Computed values

Crystal & Space group & System & Theory & Remark & Result \\
\hline
wurtzite AlN & - & Al interstitial, net spin 1 μB at charge 0 and 0 μB at charge -1, in a metastable form at charge -1 & DD-r2SCAN & - & mass-weighted lattice relaxation ΔQ between the 0 and -1 charge states 1.76 amu^½ Å; largest atomic displacement between the 0 and -1 charge states 0.15 Å \\
diamond cubic Si & - & substitutional S dopant paired with a substitutional B dopant, net spin 0 μB at charge +1 and 1 μB at charge 0 & r2SCAN meta-GGA & - & mass-weighted lattice relaxation ΔQ between the +1 and 0 charge states 0.53 amu^½ Å; largest atomic displacement between the +1 and 0 charge states 0.03 Å \\
monoclinic HfO2 & P21/c & Si on Hf's site next to W on Hf's site, net spin 0 μB at charge +2 and 1 μB at charge +1 & DD-r2SCAN & - & mass-weighted lattice relaxation ΔQ between the +2 and +1 charge states 1.58 amu^½ Å; largest atomic displacement between the +2 and +1 charge states 0.11 Å \\
alpha-Al$_2$O$_3$ & - & Tc dopant on an Al site, net spin 1 μB at charge -1 and 0 μB at charge -2 & r2SCAN meta-GGA & - & mass-weighted lattice relaxation ΔQ between the -1 and -2 charge states 1.58 amu^½ Å; largest atomic displacement between the -1 and -2 charge states 0.10 Å \\
beta-Ga2O3 & C2/m & C on O's site next to a vacancy of O, on the O site with 3 Ga neighbours at a mean 1.91 Å and the O site with 4 Ga neighbours at a mean 2.01 Å, net spin 1 μB at charge +1 and 0 μB at charge 0, in a metastable form at charge +1 & HSE06 hybrid DFT & one charge is never the lowest (negative U) & mass-weighted lattice relaxation ΔQ between the +1 and 0 charge states 2.76 amu^½ Å; largest atomic displacement between the +1 and 0 charge states 0.18 Å \\
cubic ZnS & - & S antisite on the Zn site, net spin 0 μB at charge 0 and 1 μB at charge -1 & HSE06 hybrid DFT & - & mass-weighted lattice relaxation ΔQ between the 0 and -1 charge states 6.32 amu^½ Å; largest atomic displacement between the 0 and -1 charge states 0.61 Å \\
diamond-cubic Ge & Fd$\bar{3}$m & substitutional S dopant paired with a substitutional Bi dopant, net spin 1 μB at charge 0 and 0 μB at charge -1 & HISS & it has rearranged away from the named sites; one charge is never the lowest (negative U) & mass-weighted lattice relaxation ΔQ between the 0 and -1 charge states 5.27 amu^½ Å; largest atomic displacement between the 0 and -1 charge states 0.38 Å \\
α-quartz SiO$_2$ & - & O interstitial paired with a Zr dopant on a Si site, net spin 2 μB at charge +2 and 1 μB at charge +1 & DD-r2SCAN & it has rearranged away from the named sites & mass-weighted lattice relaxation ΔQ between the +2 and +1 charge states 8.28 amu^½ Å; largest atomic displacement between the +2 and +1 charge states 1.19 Å \\
ZrHfO$_4$ & Pc & interstitial N, net spin 1 μB at charge +2 and 0 μB at charge +1, in a metastable form at charge +1 & r2SCAN meta-GGA & - & mass-weighted lattice relaxation ΔQ between the +2 and +1 charge states 2.49 amu^½ Å; largest atomic displacement between the +2 and +1 charge states 0.25 Å \\
ZnGaInO$_4$ & P2/m & O interstitial paired with a Hf dopant on an In site, with its cations ordered, on the In site with 6 O neighbours at a mean 2.19 Å, net spin 0 μB at charge +1 and 1 μB at charge 0, in a metastable form at charge +1 & DD-r2SCAN & one charge is never the lowest (negative U) & mass-weighted lattice relaxation ΔQ between the +1 and 0 charge states 4.20 amu^½ Å; largest atomic displacement between the +1 and 0 charge states 0.32 Å \\
interstitial C near the interface of nitrided SiO2 on the polar faces of 4H-SiC & - & 5.6 Å into the amorphous SiO2 from interface 2, the C face, (000-1), of 4H-SiC against nitrided SiO2, bonded to 2 O + 1 Si at charge +2, bonded to 1 O + 2 Si at charge -2 & HSE06 hybrid DFT & one site in one model; a metastable level; includes a wider rearrangement of the stack; this method missed its lab check; includes rebonding & 1D configuration coordinate offset ΔQ, charge states +1/0 16.4 amu^½ Å \\
4H-SiC & P6$_3$mc & C vacancy paired with a Si antisite on the C site, on the hexagonal site of C and the quasi-cubic site of C, net spin 0 μB at charge 0 and 1 μB at charge -1 & DD-r2SCAN & - & mass-weighted lattice relaxation ΔQ between the 0 and -1 charge states 1.61 amu^½ Å; largest atomic displacement between the 0 and -1 charge states 0.13 Å \\